Relaxed structures from a DFT study of IrCp(CO)2 adsorbed on Ir(111) precovered with 5.0 O per nm²

They can include metastable forms and reference structures, such as a clean host or a free molecule. Learned potentials proposed many of the starting structures, and made any amorphous part.

A slab (C7H5Ir151O10), relaxed in rev-vdW-DF2 with the first 100 atoms held:
173
Lattice="13.643 0 0 -6.8215 11.8152 0 0 0 30" pbc="T T F"
Ir 1.364 0.788 6
Ir 4.093 0.788 6
Ir 6.821 0.788 6
Ir 9.55 0.788 6
Ir 12.279 0.788 6
Ir 0 3.151 6
Ir 2.729 3.151 6
Ir 5.457 3.151 6
Ir 8.186 3.151 6
Ir 10.914 3.151 6
Ir -1.364 5.514 6
Ir 1.364 5.514 6
Ir 4.093 5.514 6
Ir 6.822 5.514 6
Ir 9.55 5.514 6
Ir -2.729 7.877 6
Ir 0 7.877 6
Ir 2.729 7.877 6
Ir 5.457 7.877 6
Ir 8.186 7.877 6
Ir -4.093 10.24 6
Ir -1.364 10.24 6
Ir 1.364 10.24 6
Ir 4.093 10.24 6
Ir 6.822 10.24 6
Ir 0 0 8.228
Ir 2.729 0 8.228
Ir 5.457 0 8.228
Ir 8.186 0 8.228
Ir 10.914 0 8.228
Ir -1.364 2.363 8.228
Ir 1.364 2.363 8.228
Ir 4.093 2.363 8.228
Ir 6.822 2.363 8.228
Ir 9.55 2.363 8.228
Ir -2.729 4.726 8.228
Ir 0 4.726 8.228
Ir 2.729 4.726 8.228
Ir 5.457 4.726 8.228
Ir 8.186 4.726 8.228
Ir -4.093 7.089 8.228
Ir -1.364 7.089 8.228
Ir 1.364 7.089 8.228
Ir 4.093 7.089 8.228
Ir 6.821 7.089 8.228
Ir -5.457 9.452 8.228
Ir -2.729 9.452 8.228
Ir 0 9.452 8.228
Ir 2.729 9.452 8.228
Ir 5.457 9.452 8.228
Ir 0 1.575 10.456
Ir 2.729 1.575 10.456
Ir 5.457 1.575 10.456
Ir 8.186 1.575 10.456
Ir 10.914 1.575 10.456
Ir -1.364 3.938 10.456
Ir 1.364 3.938 10.456
Ir 4.093 3.938 10.456
Ir 6.822 3.938 10.456
Ir 9.55 3.938 10.456
Ir -2.729 6.301 10.456
Ir 0 6.301 10.456
Ir 2.729 6.301 10.456
Ir 5.457 6.301 10.456
Ir 8.186 6.301 10.456
Ir -4.093 8.665 10.456
Ir -1.364 8.665 10.456
Ir 1.364 8.665 10.456
Ir 4.093 8.665 10.456
Ir 6.821 8.665 10.456
Ir -5.457 11.027 10.456
Ir -2.729 11.027 10.456
Ir 0 11.027 10.456
Ir 2.729 11.027 10.456
Ir 5.457 11.027 10.456
Ir 1.364 0.788 12.684
Ir 4.093 0.788 12.684
Ir 6.821 0.788 12.684
Ir 9.55 0.788 12.684
Ir 12.279 0.788 12.684
Ir 0 3.151 12.684
Ir 2.729 3.151 12.684
Ir 5.457 3.151 12.684
Ir 8.186 3.151 12.684
Ir 10.914 3.151 12.684
Ir -1.364 5.514 12.684
Ir 1.364 5.514 12.684
Ir 4.093 5.514 12.684
Ir 6.822 5.514 12.684
Ir 9.55 5.514 12.684
Ir -2.729 7.877 12.684
Ir 0 7.877 12.684
Ir 2.729 7.877 12.684
Ir 5.457 7.877 12.684
Ir 8.186 7.877 12.684
Ir -4.093 10.24 12.684
Ir -1.364 10.24 12.684
Ir 1.364 10.24 12.684
Ir 4.093 10.24 12.684
Ir 6.822 10.24 12.684
Ir 9.542 2.334 14.888
Ir 1.345 2.365 14.899
Ir 4.11 2.384 14.914
Ir 6.834 2.376 14.934
Ir 12.263 2.375 14.93
Ir -2.717 4.745 14.923
Ir -0.019 4.736 14.901
Ir 2.723 4.743 14.911
Ir 5.478 4.73 14.929
Ir 8.196 4.722 14.887
Ir -4.099 7.101 14.912
Ir -1.368 7.093 14.919
Ir 1.363 7.08 14.918
Ir 4.093 7.091 14.87
Ir 6.818 7.067 14.913
Ir -2.73 9.447 14.867
Ir 0.017 9.45 14.921
Ir 8.166 9.439 14.902
Ir 2.742 9.458 14.918
Ir 5.439 9.463 14.915
Ir -6.809 11.81 14.901
Ir -4.08 11.811 14.9
Ir -1.379 11.814 14.901
Ir 1.347 11.804 14.906
Ir 4.091 11.808 14.87
Ir 9.573 3.92 17.044
Ir 0.051 1.581 17.111
Ir 2.734 1.621 17.058
Ir 5.388 1.64 17.139
Ir 1.343 3.913 17.053
Ir 4.097 3.908 17.114
Ir -0.053 6.294 17.134
Ir 8.211 6.338 17.065
Ir -4.136 8.641 17.126
Ir -1.347 8.657 17.09
Ir 1.373 8.668 17.093
Ir 6.796 8.674 17.076
Ir -5.453 11.027 17.097
Ir 2.73 11.013 17.138
Ir 5.502 11.024 17.122
Ir 8.21 1.606 17.17
Ir 10.908 1.603 17.177
Ir 2.653 6.257 17.219
Ir 5.48 6.298 17.198
Ir -2.728 6.371 17.151
Ir 4.093 8.763 17.238
Ir 0.015 10.973 17.172
Ir -2.767 11.061 17.212
Ir -1.382 3.927 17.281
Ir 6.859 3.977 17.307
O 6.748 0.835 18.384
O 12.352 0.777 18.428
O 9.559 0.73 18.466
O 4.073 5.419 18.455
O 2.647 7.913 18.47
O 5.522 7.928 18.474
O -4.184 10.19 18.458
O -1.368 10.155 18.459
Ir 8.676 5.016 19.217
C -0.717 6.008 19.174
C -2.198 6.339 19.247
C 6.959 3.827 19.303
C -0.663 4.528 19.282
C -1.983 3.988 19.437
H 0.242 4 19.592
H -2.451 7.301 19.704
H 11.492 2.978 19.817
C -2.912 5.122 19.814
H -0.026 6.597 19.795
O 6.433 3.306 20.218
C 8.146 6.191 20.577
H -2.969 5.169 20.92
O 7.84 6.997 21.346

A slab (C7H5Ir151O10), relaxed in rev-vdW-DF2 with the first 100 atoms held:
173
Lattice="13.643 0 0 -6.8215 11.8152 0 0 0 30" pbc="T T F"
Ir 1.364 0.788 6
Ir 4.093 0.788 6
Ir 6.821 0.788 6
Ir 9.55 0.788 6
Ir 12.279 0.788 6
Ir 0 3.151 6
Ir 2.729 3.151 6
Ir 5.457 3.151 6
Ir 8.186 3.151 6
Ir 10.914 3.151 6
Ir -1.364 5.514 6
Ir 1.364 5.514 6
Ir 4.093 5.514 6
Ir 6.822 5.514 6
Ir 9.55 5.514 6
Ir -2.729 7.877 6
Ir 0 7.877 6
Ir 2.729 7.877 6
Ir 5.457 7.877 6
Ir 8.186 7.877 6
Ir -4.093 10.24 6
Ir -1.364 10.24 6
Ir 1.364 10.24 6
Ir 4.093 10.24 6
Ir 6.822 10.24 6
Ir 0 0 8.228
Ir 2.729 0 8.228
Ir 5.457 0 8.228
Ir 8.186 0 8.228
Ir 10.914 0 8.228
Ir -1.364 2.363 8.228
Ir 1.364 2.363 8.228
Ir 4.093 2.363 8.228
Ir 6.822 2.363 8.228
Ir 9.55 2.363 8.228
Ir -2.729 4.726 8.228
Ir 0 4.726 8.228
Ir 2.729 4.726 8.228
Ir 5.457 4.726 8.228
Ir 8.186 4.726 8.228
Ir -4.093 7.089 8.228
Ir -1.364 7.089 8.228
Ir 1.364 7.089 8.228
Ir 4.093 7.089 8.228
Ir 6.821 7.089 8.228
Ir -5.457 9.452 8.228
Ir -2.729 9.452 8.228
Ir 0 9.452 8.228
Ir 2.729 9.452 8.228
Ir 5.457 9.452 8.228
Ir 0 1.575 10.456
Ir 2.729 1.575 10.456
Ir 5.457 1.575 10.456
Ir 8.186 1.575 10.456
Ir 10.914 1.575 10.456
Ir -1.364 3.938 10.456
Ir 1.364 3.938 10.456
Ir 4.093 3.938 10.456
Ir 6.822 3.938 10.456
Ir 9.55 3.938 10.456
Ir -2.729 6.301 10.456
Ir 0 6.301 10.456
Ir 2.729 6.301 10.456
Ir 5.457 6.301 10.456
Ir 8.186 6.301 10.456
Ir -4.093 8.665 10.456
Ir -1.364 8.665 10.456
Ir 1.364 8.665 10.456
Ir 4.093 8.665 10.456
Ir 6.821 8.665 10.456
Ir -5.457 11.027 10.456
Ir -2.729 11.027 10.456
Ir 0 11.027 10.456
Ir 2.729 11.027 10.456
Ir 5.457 11.027 10.456
Ir 1.364 0.788 12.684
Ir 4.093 0.788 12.684
Ir 6.821 0.788 12.684
Ir 9.55 0.788 12.684
Ir 12.279 0.788 12.684
Ir 0 3.151 12.684
Ir 2.729 3.151 12.684
Ir 5.457 3.151 12.684
Ir 8.186 3.151 12.684
Ir 10.914 3.151 12.684
Ir -1.364 5.514 12.684
Ir 1.364 5.514 12.684
Ir 4.093 5.514 12.684
Ir 6.822 5.514 12.684
Ir 9.55 5.514 12.684
Ir -2.729 7.877 12.684
Ir 0 7.877 12.684
Ir 2.729 7.877 12.684
Ir 5.457 7.877 12.684
Ir 8.186 7.877 12.684
Ir -4.093 10.24 12.684
Ir -1.364 10.24 12.684
Ir 1.364 10.24 12.684
Ir 4.093 10.24 12.684
Ir 6.822 10.24 12.684
Ir 2.728 0.021 14.903
Ir 8.176 0.018 14.866
Ir 10.932 0.016 14.941
Ir 12.281 2.348 14.899
Ir 1.352 2.363 14.888
Ir 4.102 2.372 14.925
Ir 6.826 2.378 14.901
Ir 9.564 2.36 14.948
Ir -2.726 4.728 14.902
Ir 0.012 4.73 14.914
Ir 2.723 4.726 14.868
Ir 5.44 4.715 14.904
Ir 8.183 4.72 14.873
Ir -1.37 7.082 14.905
Ir 1.375 7.091 14.902
Ir 4.11 7.081 14.894
Ir 6.818 7.074 14.933
Ir 9.538 7.096 14.927
Ir -5.452 9.45 14.903
Ir -2.717 9.449 14.905
Ir -0.002 9.456 14.92
Ir 2.721 9.455 14.906
Ir 5.457 9.466 14.908
Ir -1.376 11.812 14.902
Ir 6.814 11.798 14.916
Ir -0.02 1.527 17.104
Ir 2.716 1.59 17.096
Ir 5.468 1.579 17.126
Ir 8.186 1.621 17.113
Ir 1.309 3.945 17.147
Ir 6.802 3.914 17.132
Ir 9.552 3.912 17.114
Ir -1.313 3.968 17.05
Ir 0.055 6.244 17.136
Ir 2.736 6.321 17.101
Ir 1.409 8.685 17.139
Ir 4.102 8.677 17.055
Ir 6.812 8.679 17.076
Ir -0.006 11.047 17.115
Ir 2.716 11.032 17.053
Ir -5.451 11.052 17.094
Ir -2.739 11.062 17.119
Ir 4.099 3.887 17.218
Ir -2.699 6.248 17.154
Ir 8.163 6.337 17.217
Ir 5.45 6.362 17.189
Ir -4.165 8.682 17.188
Ir -1.3 8.738 17.195
Ir 10.868 1.602 17.285
Ir 5.483 11.005 17.3
O 4.034 5.56 18.446
O 0.089 7.817 18.444
O -2.712 7.892 18.394
O 6.839 0.795 18.454
O 2.615 3.11 18.46
O 9.564 5.43 18.455
O 6.8 5.45 18.452
O -4.113 10.335 18.468
C -0.518 1.337 19.15
C 11.866 2.13 19.217
Ir 3.53 10 19.252
C 5.856 11.72 19.336
C 10.745 1.271 19.47
H -1.778 3.2 19.457
H 0.339 1.689 19.744
H 6.578 11.049 19.816
H 9.797 1.647 19.861
C 4.477 11.765 19.937
C 2.022 10.285 20.324
C 4.467 8.822 20.418
O 1.066 10.423 20.955
H 4.473 11.725 21.041
O 5.025 8.082 21.102

A slab (C7H5Ir151O10), relaxed in rev-vdW-DF2 with the first 100 atoms held:
173
Lattice="13.643 0 0 -6.8215 11.8152 0 0 0 30" pbc="T T F"
Ir 1.364 0.788 6
Ir 4.093 0.788 6
Ir 6.821 0.788 6
Ir 9.55 0.788 6
Ir 12.279 0.788 6
Ir 0 3.151 6
Ir 2.729 3.151 6
Ir 5.457 3.151 6
Ir 8.186 3.151 6
Ir 10.914 3.151 6
Ir -1.364 5.514 6
Ir 1.364 5.514 6
Ir 4.093 5.514 6
Ir 6.822 5.514 6
Ir 9.55 5.514 6
Ir -2.729 7.877 6
Ir 0 7.877 6
Ir 2.729 7.877 6
Ir 5.457 7.877 6
Ir 8.186 7.877 6
Ir -4.093 10.24 6
Ir -1.364 10.24 6
Ir 1.364 10.24 6
Ir 4.093 10.24 6
Ir 6.822 10.24 6
Ir 0 0 8.228
Ir 2.729 0 8.228
Ir 5.457 0 8.228
Ir 8.186 0 8.228
Ir 10.914 0 8.228
Ir -1.364 2.363 8.228
Ir 1.364 2.363 8.228
Ir 4.093 2.363 8.228
Ir 6.822 2.363 8.228
Ir 9.55 2.363 8.228
Ir -2.729 4.726 8.228
Ir 0 4.726 8.228
Ir 2.729 4.726 8.228
Ir 5.457 4.726 8.228
Ir 8.186 4.726 8.228
Ir -4.093 7.089 8.228
Ir -1.364 7.089 8.228
Ir 1.364 7.089 8.228
Ir 4.093 7.089 8.228
Ir 6.821 7.089 8.228
Ir -5.457 9.452 8.228
Ir -2.729 9.452 8.228
Ir 0 9.452 8.228
Ir 2.729 9.452 8.228
Ir 5.457 9.452 8.228
Ir 0 1.575 10.456
Ir 2.729 1.575 10.456
Ir 5.457 1.575 10.456
Ir 8.186 1.575 10.456
Ir 10.914 1.575 10.456
Ir -1.364 3.938 10.456
Ir 1.364 3.938 10.456
Ir 4.093 3.938 10.456
Ir 6.822 3.938 10.456
Ir 9.55 3.938 10.456
Ir -2.729 6.301 10.456
Ir 0 6.301 10.456
Ir 2.729 6.301 10.456
Ir 5.457 6.301 10.456
Ir 8.186 6.301 10.456
Ir -4.093 8.665 10.456
Ir -1.364 8.665 10.456
Ir 1.364 8.665 10.456
Ir 4.093 8.665 10.456
Ir 6.821 8.665 10.456
Ir -5.457 11.027 10.456
Ir -2.729 11.027 10.456
Ir 0 11.027 10.456
Ir 2.729 11.027 10.456
Ir 5.457 11.027 10.456
Ir 1.364 0.788 12.684
Ir 4.093 0.788 12.684
Ir 6.821 0.788 12.684
Ir 9.55 0.788 12.684
Ir 12.279 0.788 12.684
Ir 0 3.151 12.684
Ir 2.729 3.151 12.684
Ir 5.457 3.151 12.684
Ir 8.186 3.151 12.684
Ir 10.914 3.151 12.684
Ir -1.364 5.514 12.684
Ir 1.364 5.514 12.684
Ir 4.093 5.514 12.684
Ir 6.822 5.514 12.684
Ir 9.55 5.514 12.684
Ir -2.729 7.877 12.684
Ir 0 7.877 12.684
Ir 2.729 7.877 12.684
Ir 5.457 7.877 12.684
Ir 8.186 7.877 12.684
Ir -4.093 10.24 12.684
Ir -1.364 10.24 12.684
Ir 1.364 10.24 12.684
Ir 4.093 10.24 12.684
Ir 6.822 10.24 12.684
Ir 2.732 0 14.936
Ir 9.554 2.342 14.87
Ir -1.365 2.384 14.892
Ir 1.342 2.36 14.897
Ir 4.094 2.377 14.905
Ir 6.828 2.385 14.899
Ir -0.004 4.731 14.934
Ir 2.722 4.747 14.905
Ir 5.463 4.708 14.921
Ir 8.197 4.723 14.889
Ir -2.716 4.75 14.919
Ir -4.099 7.103 14.915
Ir -1.37 7.088 14.922
Ir 1.367 7.09 14.949
Ir 4.096 7.091 14.874
Ir 6.813 7.079 14.922
Ir -2.731 9.444 14.867
Ir 0.012 9.434 14.898
Ir 2.73 9.444 14.866
Ir 8.177 9.447 14.87
Ir 5.446 9.454 14.926
Ir -6.812 11.807 14.902
Ir -1.371 11.805 14.932
Ir 1.347 11.81 14.899
Ir 4.093 11.798 14.912
Ir 8.197 1.6 17.044
Ir -0.029 1.577 17.115
Ir 2.705 1.579 17.104
Ir 5.488 1.598 17.07
Ir 10.884 1.586 17.086
Ir 1.349 3.914 17.088
Ir 9.598 3.878 17.056
Ir -0.049 6.297 17.143
Ir 5.505 6.303 17.12
Ir 8.172 6.379 17.065
Ir -4.105 8.64 17.138
Ir 6.762 8.596 17.13
Ir -1.36 8.653 17.105
Ir 4.087 8.675 17.134
Ir 2.718 11.06 17.108
Ir 4.14 3.899 17.19
Ir 2.678 6.29 17.22
Ir -2.744 6.355 17.158
Ir 1.344 8.636 17.204
Ir 5.348 10.997 17.188
Ir -5.439 11.078 17.192
Ir -2.736 11.089 17.204
Ir -0.005 11.098 17.18
Ir -1.382 3.934 17.287
Ir 6.864 3.926 17.315
O 12.233 0.846 18.447
O 4.16 5.531 18.429
O -1.373 10.199 18.431
O 6.798 10.181 18.393
O 1.396 10.305 18.437
O 2.674 3.1 18.457
O 2.783 7.914 18.475
O -4.092 10.171 18.453
Ir 8.68 5.032 19.195
C -0.725 5.992 19.183
C 7.027 3.758 19.292
C -0.684 4.511 19.296
C -2.201 6.336 19.255
C -2.007 3.986 19.451
H 0.215 3.977 19.608
H -2.448 7.303 19.707
H 11.458 2.974 19.819
C -2.925 5.127 19.822
H -0.029 6.576 19.804
O 6.571 3.19 20.22
C 8.128 6.162 20.582
H -2.989 5.176 20.928
O 7.797 6.931 21.38

A slab (C7H5Ir151O10), relaxed in rev-vdW-DF2 with the first 100 atoms held:
173
Lattice="13.643 0 0 -6.8215 11.8152 0 0 0 30" pbc="T T F"
Ir 1.364 0.788 6
Ir 4.093 0.788 6
Ir 6.821 0.788 6
Ir 9.55 0.788 6
Ir 12.279 0.788 6
Ir 0 3.151 6
Ir 2.729 3.151 6
Ir 5.457 3.151 6
Ir 8.186 3.151 6
Ir 10.914 3.151 6
Ir -1.364 5.514 6
Ir 1.364 5.514 6
Ir 4.093 5.514 6
Ir 6.822 5.514 6
Ir 9.55 5.514 6
Ir -2.729 7.877 6
Ir 0 7.877 6
Ir 2.729 7.877 6
Ir 5.457 7.877 6
Ir 8.186 7.877 6
Ir -4.093 10.24 6
Ir -1.364 10.24 6
Ir 1.364 10.24 6
Ir 4.093 10.24 6
Ir 6.822 10.24 6
Ir 0 0 8.228
Ir 2.729 0 8.228
Ir 5.457 0 8.228
Ir 8.186 0 8.228
Ir 10.914 0 8.228
Ir -1.364 2.363 8.228
Ir 1.364 2.363 8.228
Ir 4.093 2.363 8.228
Ir 6.822 2.363 8.228
Ir 9.55 2.363 8.228
Ir -2.729 4.726 8.228
Ir 0 4.726 8.228
Ir 2.729 4.726 8.228
Ir 5.457 4.726 8.228
Ir 8.186 4.726 8.228
Ir -4.093 7.089 8.228
Ir -1.364 7.089 8.228
Ir 1.364 7.089 8.228
Ir 4.093 7.089 8.228
Ir 6.821 7.089 8.228
Ir -5.457 9.452 8.228
Ir -2.729 9.452 8.228
Ir 0 9.452 8.228
Ir 2.729 9.452 8.228
Ir 5.457 9.452 8.228
Ir 0 1.575 10.456
Ir 2.729 1.575 10.456
Ir 5.457 1.575 10.456
Ir 8.186 1.575 10.456
Ir 10.914 1.575 10.456
Ir -1.364 3.938 10.456
Ir 1.364 3.938 10.456
Ir 4.093 3.938 10.456
Ir 6.822 3.938 10.456
Ir 9.55 3.938 10.456
Ir -2.729 6.301 10.456
Ir 0 6.301 10.456
Ir 2.729 6.301 10.456
Ir 5.457 6.301 10.456
Ir 8.186 6.301 10.456
Ir -4.093 8.665 10.456
Ir -1.364 8.665 10.456
Ir 1.364 8.665 10.456
Ir 4.093 8.665 10.456
Ir 6.821 8.665 10.456
Ir -5.457 11.027 10.456
Ir -2.729 11.027 10.456
Ir 0 11.027 10.456
Ir 2.729 11.027 10.456
Ir 5.457 11.027 10.456
Ir 1.364 0.788 12.684
Ir 4.093 0.788 12.684
Ir 6.821 0.788 12.684
Ir 9.55 0.788 12.684
Ir 12.279 0.788 12.684
Ir 0 3.151 12.684
Ir 2.729 3.151 12.684
Ir 5.457 3.151 12.684
Ir 8.186 3.151 12.684
Ir 10.914 3.151 12.684
Ir -1.364 5.514 12.684
Ir 1.364 5.514 12.684
Ir 4.093 5.514 12.684
Ir 6.822 5.514 12.684
Ir 9.55 5.514 12.684
Ir -2.729 7.877 12.684
Ir 0 7.877 12.684
Ir 2.729 7.877 12.684
Ir 5.457 7.877 12.684
Ir 8.186 7.877 12.684
Ir -4.093 10.24 12.684
Ir -1.364 10.24 12.684
Ir 1.364 10.24 12.684
Ir 4.093 10.24 12.684
Ir 6.822 10.24 12.684
Ir 2.725 0.005 14.887
Ir 5.455 0.001 14.874
Ir 8.177 0.01 14.86
Ir 10.936 0.013 14.94
Ir 13.627 0.001 14.895
Ir 1.371 2.365 14.923
Ir 4.104 2.367 14.93
Ir 6.814 2.369 14.921
Ir 9.557 2.351 14.934
Ir 12.281 2.351 14.898
Ir -2.725 4.734 14.889
Ir 0.004 4.73 14.905
Ir 2.73 4.72 14.876
Ir 5.453 4.721 14.874
Ir 8.185 4.736 14.899
Ir -1.352 7.088 14.902
Ir 1.382 7.095 14.905
Ir 4.091 7.065 14.914
Ir 6.799 7.087 14.901
Ir 9.538 7.082 14.895
Ir -2.724 9.446 14.933
Ir -5.449 9.451 14.903
Ir -0.002 9.457 14.932
Ir 2.726 9.457 14.91
Ir 5.466 9.462 14.921
Ir 0.008 1.559 17.111
Ir 2.682 1.625 17.138
Ir 8.194 1.593 17.09
Ir 1.333 3.89 17.121
Ir 4.094 3.915 17.142
Ir 6.852 3.929 17.115
Ir -1.403 3.971 17.051
Ir 9.58 3.956 17.056
Ir -2.734 6.242 17.132
Ir 4.118 8.665 17.056
Ir 6.792 8.703 17.119
Ir -5.475 11.037 17.056
Ir -2.756 11.033 17.139
Ir 2.726 11.048 17.053
Ir 0.018 11.053 17.118
Ir 5.472 1.671 17.221
Ir -0.024 6.268 17.166
Ir 2.745 6.331 17.203
Ir 5.438 6.335 17.206
Ir 8.208 6.273 17.174
Ir -4.087 8.742 17.186
Ir 1.429 8.725 17.155
Ir -1.364 8.771 17.197
Ir 10.871 1.602 17.309
Ir 5.479 11.02 17.291
O 4.023 0.785 18.427
O 1.346 5.433 18.44
O 6.83 5.45 18.45
O -2.724 7.807 18.419
O 0.042 7.94 18.417
O 8.14 7.946 18.427
O 6.887 0.776 18.459
O 4.087 5.439 18.471
C -0.505 1.336 19.159
C 11.877 2.125 19.23
Ir 3.535 9.996 19.247
C 5.872 11.716 19.326
C 10.757 1.262 19.481
H -1.764 3.193 19.476
H 0.342 1.682 19.769
H 6.596 11.04 19.796
H 9.81 1.631 19.882
C 4.495 11.753 19.937
C 2.043 10.265 20.344
C 4.494 8.815 20.393
O 1.097 10.392 20.993
H 4.501 11.707 21.041
O 5.068 8.075 21.062

A slab (C7H5Ir151O10), relaxed in rev-vdW-DF2 with the first 100 atoms held:
173
Lattice="13.643 0 0 -6.8215 11.8152 0 0 0 30" pbc="T T F"
Ir 1.364 0.788 6
Ir 4.093 0.788 6
Ir 6.821 0.788 6
Ir 9.55 0.788 6
Ir 12.279 0.788 6
Ir 0 3.151 6
Ir 2.729 3.151 6
Ir 5.457 3.151 6
Ir 8.186 3.151 6
Ir 10.914 3.151 6
Ir -1.364 5.514 6
Ir 1.364 5.514 6
Ir 4.093 5.514 6
Ir 6.822 5.514 6
Ir 9.55 5.514 6
Ir -2.729 7.877 6
Ir 0 7.877 6
Ir 2.729 7.877 6
Ir 5.457 7.877 6
Ir 8.186 7.877 6
Ir -4.093 10.24 6
Ir -1.364 10.24 6
Ir 1.364 10.24 6
Ir 4.093 10.24 6
Ir 6.822 10.24 6
Ir 0 0 8.228
Ir 2.729 0 8.228
Ir 5.457 0 8.228
Ir 8.186 0 8.228
Ir 10.914 0 8.228
Ir -1.364 2.363 8.228
Ir 1.364 2.363 8.228
Ir 4.093 2.363 8.228
Ir 6.822 2.363 8.228
Ir 9.55 2.363 8.228
Ir -2.729 4.726 8.228
Ir 0 4.726 8.228
Ir 2.729 4.726 8.228
Ir 5.457 4.726 8.228
Ir 8.186 4.726 8.228
Ir -4.093 7.089 8.228
Ir -1.364 7.089 8.228
Ir 1.364 7.089 8.228
Ir 4.093 7.089 8.228
Ir 6.821 7.089 8.228
Ir -5.457 9.452 8.228
Ir -2.729 9.452 8.228
Ir 0 9.452 8.228
Ir 2.729 9.452 8.228
Ir 5.457 9.452 8.228
Ir 0 1.575 10.456
Ir 2.729 1.575 10.456
Ir 5.457 1.575 10.456
Ir 8.186 1.575 10.456
Ir 10.914 1.575 10.456
Ir -1.364 3.938 10.456
Ir 1.364 3.938 10.456
Ir 4.093 3.938 10.456
Ir 6.822 3.938 10.456
Ir 9.55 3.938 10.456
Ir -2.729 6.301 10.456
Ir 0 6.301 10.456
Ir 2.729 6.301 10.456
Ir 5.457 6.301 10.456
Ir 8.186 6.301 10.456
Ir -4.093 8.665 10.456
Ir -1.364 8.665 10.456
Ir 1.364 8.665 10.456
Ir 4.093 8.665 10.456
Ir 6.821 8.665 10.456
Ir -5.457 11.027 10.456
Ir -2.729 11.027 10.456
Ir 0 11.027 10.456
Ir 2.729 11.027 10.456
Ir 5.457 11.027 10.456
Ir 1.364 0.788 12.684
Ir 4.093 0.788 12.684
Ir 6.821 0.788 12.684
Ir 9.55 0.788 12.684
Ir 12.279 0.788 12.684
Ir 0 3.151 12.684
Ir 2.729 3.151 12.684
Ir 5.457 3.151 12.684
Ir 8.186 3.151 12.684
Ir 10.914 3.151 12.684
Ir -1.364 5.514 12.684
Ir 1.364 5.514 12.684
Ir 4.093 5.514 12.684
Ir 6.822 5.514 12.684
Ir 9.55 5.514 12.684
Ir -2.729 7.877 12.684
Ir 0 7.877 12.684
Ir 2.729 7.877 12.684
Ir 5.457 7.877 12.684
Ir 8.186 7.877 12.684
Ir -4.093 10.24 12.684
Ir -1.364 10.24 12.684
Ir 1.364 10.24 12.684
Ir 4.093 10.24 12.684
Ir 6.822 10.24 12.684
Ir 2.724 0.016 14.916
Ir 10.914 0.017 14.895
Ir 4.092 2.349 14.924
Ir -1.351 2.365 14.903
Ir 1.361 2.369 14.869
Ir 6.821 2.375 14.898
Ir 9.541 2.356 14.894
Ir -2.721 4.738 14.903
Ir 0.003 4.728 14.923
Ir 2.725 4.732 14.881
Ir 5.441 4.721 14.902
Ir 8.198 4.718 14.9
Ir -1.366 7.085 14.871
Ir 1.365 7.083 14.883
Ir 4.115 7.099 14.913
Ir 6.822 7.101 14.891
Ir 9.54 7.08 14.905
Ir -2.727 9.432 14.942
Ir 2.72 9.44 14.903
Ir 5.467 9.45 14.897
Ir -0.009 9.457 14.921
Ir -1.379 11.805 14.92
Ir 1.374 11.807 14.902
Ir 6.806 11.812 14.893
Ir -5.446 9.462 14.968
Ir -0.019 1.56 17.106
Ir 5.478 1.593 17.126
Ir 8.19 1.576 17.115
Ir 10.918 1.589 17.111
Ir 4.096 3.937 17.103
Ir 6.828 3.94 17.106
Ir 9.565 3.929 17.115
Ir -1.309 3.968 17.135
Ir -2.744 6.285 17.107
Ir 2.781 6.332 17.064
Ir 5.416 6.322 17.144
Ir 8.165 6.258 17.083
Ir 4.099 8.621 17.14
Ir 1.363 8.664 17.098
Ir 0.033 11.035 17.126
Ir 2.747 11.027 17.116
Ir 5.424 11.033 17.082
Ir -2.677 11.059 17.117
Ir 2.786 1.598 17.204
Ir 1.333 3.998 17.16
Ir 0.039 6.247 17.157
Ir -1.303 8.71 17.199
Ir 6.822 8.673 17.171
Ir -5.452 11.008 17.188
Ir -4.171 8.672 17.253
O 1.31 0.839 18.445
O 10.937 3.165 18.441
O 6.78 5.483 18.441
O -2.693 7.818 18.425
O 4.073 10.213 18.443
O 6.837 0.798 18.459
O 2.711 3.263 18.452
O 0.087 7.811 18.459
C -4.362 10.127 18.796
O -3.335 10.723 19.218
H 9.163 6.072 19.767
Ir 7.961 8.912 19.781
C 6.785 10.339 19.974
O 6.101 11.194 20.337
C 8.769 6.827 20.443
H 6.587 6.303 20.557
C 7.406 6.943 20.869
H -3.049 8.044 20.914
C -4.108 7.859 21.073
C 7.33 8.066 21.744
C 8.656 8.635 21.884
H 6.431 8.427 22.238
H -4.715 9.488 22.499
